Computed values

Compound  Symmetry  System  Functional  Remark  Result  expt.
stannic selenide (SnSe$_{2}$)  Ibam  -  HSE06@PBE  -  calculated minimum direct band gap 2.358 eV  SnSe2 (phase not stated): smallest direct gap 1.97 eV (single crystal, 77 K, allowed direct transitions, n-type, optical absorption)
InAl$_{2}$N$_{3}$  C2/m  -  DFT (PBEsol)  -  cell volume per atom 10 A^3/atom  -
AuAgIn2Sn6  C2  on the lattice of AuCuIn2Sn6  DFT (PBEsol)  -  mean distance to the closest neighbouring atom 2.818 angstrom; mean Ag-site bond distance (CN = 8) 2.834 angstrom  -
Sb$_{2}$Al$_{3}$As$_{5}$  R3m  -  DFT-LDA  -  electronic DOS in a window of about ±0.2 eV centered on the Fermi energy 0.273 states/eV per atom  -
PbSiGe$_{6}$  Amm2  uniaxial strain ∥ [010]: +0.8%  DFT (PBEsol)  -  cell volume per atom 25 A^3/atom  -
Mg$_{2}$Br$_{3}$I  P3m1  uniaxial strain ∥ [11-20]: -1.5%  PBE+D3(BJ)  -  cell volume per atom 28 A^3/atom  -
SrRuO3  Cmcm  at 10 GPa  DFT-LDA  doubtful: the k-mesh, or the interpolation on it, may be too coarse  density of states at the Fermi level 0.406 states/eV per atom  -
RuOCl$_{2}$  -  2D form, under an in-plane biaxial strain of +2%  WC  -  electronic DOS in a window of about ±0.2 eV centered on the Fermi energy 0.287 states/eV per atom  -
OsCdBa$_{2}$O$_{6}$  Fm-3m  -  MACE-MPA-0 (machine-learned potential)  -  cell volume per atom 15 A^3/atom  -
Hf2N2O  C2/c  -  DFT-LDA  doubtful: it includes the strain energy of another functional's geometry  total energy with respect to the P2/c-ordered phase -27.42 meV per atom  -
SnPbS$_{2}$  Pmc2$_{1}$  -  rev-vdW-DF2  -  cell volume per atom 25 A^3/atom  -
Ge$_{2}$SiN$_{4}$  I-42d  (100) biaxial strain, ε = -2.25%  LAK  -  calculated minimum direct band gap 3.796 eV  -